Calculated properties

Compound  Space group  measured  Theory  Enthalpy of formation [eV/atom]
PtMg<sub>8</sub>  I4/mmm  -  r2SCAN meta-GGA  -0.21
BaN<sub>2</sub> (barium diazenide)  I4/mmm  BaN2 (C2/c): formation enthalpy -41 kcal/mol (298 K)  r2SCAN meta-GGA  -0.68
Mg4IrAu3  P4/mmm  -  r2SCAN meta-GGA  -0.55
Pt<sub>4</sub>Pd<sub>3</sub>Mg<sub>2</sub>  C2/m  -  r2SCAN meta-GGA  -0.48
Zr<sub>8</sub>La  I4/mmm  -  r2SCAN meta-GGA  0.12
Ga<sub>5</sub>FeTi  P4/mmm  -  r2SCAN meta-GGA  -0.24
C<sub>12</sub>H<sub>14</sub>ClN<sub>5</sub>O<sub>4</sub>  P-1  -  r2SCAN+rVV10  -0.30
MnRbHP<sub>3</sub>O<sub>10</sub>  C2/c  -  r2SCAN+U  -2.32
UB12H12  P31c  -  r2SCAN meta-GGA  -0.26
InCo<sub>4</sub>Y<sub>4</sub>  C2/m  -  r2SCAN meta-GGA  -0.18
Y3Ga5TiO14  P321  -  r2SCAN meta-GGA  -2.83
AlHfSi  Cmcm  -  r2SCAN meta-GGA  -0.49
Al<sub>4</sub>Cu<sub>2</sub>Hf<sub>3</sub>  C2/m  -  r2SCAN meta-GGA  -0.42
In<sub>3</sub>Ca<sub>5</sub>  I4/mcm  -  r2SCAN meta-GGA  -0.47
Mg<sub>3</sub>Rb<sub>2</sub>Br<sub>8</sub>  C2/m  -  r2SCAN+rVV10  -1.78
NpInMgCl<sub>6</sub>  P-31c  -  r2SCAN+U  -1.97
BiInNi  F-43m  -  r2SCAN meta-GGA  -0.04
Zr<sub>2</sub>Hf<sub>3</sub>Sb<sub>2</sub>  C2/m  -  r2SCAN meta-GGA  -0.47
Pd<sub>3</sub>NiZr<sub>2</sub>HfAs<sub>4</sub>  Pm  -  r2SCAN meta-GGA  -0.88
Rh<sub>4</sub>ZrLa<sub>2</sub>As<sub>3</sub>  P-4m2  -  r2SCAN meta-GGA  -1.08
Cu<sub>5</sub>Sr<sub>2</sub>Ge<sub>3</sub>  Ibam  -  r2SCAN meta-GGA  -0.28
Sn<sub>2</sub>Ba<sub>3</sub>Sb<sub>2</sub>  C2/m  -  r2SCAN+rVV10  -0.98
PdCdLa<sub>2</sub>O<sub>6</sub>  P2<sub>1</sub>/c  -  r2SCAN meta-GGA  -2.33
Al<sub>5</sub>FeSc  P4/mmm  -  r2SCAN meta-GGA  -0.37
Ta<sub>3</sub>Ti  Fm-3m  -  r2SCAN meta-GGA  0.06
Pt<sub>7</sub>ScP<sub>2</sub>  I4/mmm  -  r2SCAN meta-GGA  -0.73
Y2MoMnSi2C  Cm  -  r2SCAN meta-GGA  -0.64
SnAg<sub>3</sub>Sr  Cm  -  r2SCAN meta-GGA  -0.25
Rb<sub>2</sub>GeSb<sub>2</sub>  Ibam  -  r2SCAN+rVV10  -0.41
ScY<sub>3</sub>Ca<sub>4</sub>Te<sub>8</sub>  R-3m  -  r2SCAN+rVV10  -1.68
Mg<sub>3</sub>Ca<sub>2</sub>Sr<sub>2</sub>  Cmmm  -  r2SCAN meta-GGA  0.00
Ga<sub>3</sub>CoMg  Pnma  -  r2SCAN meta-GGA  -0.12